Calculated properties

1. AsMo2P in Pmm2, No. 25, (3+3) SL: r2SCAN mean As–neighbor distance (6 nearest neighbors) 2.532 Å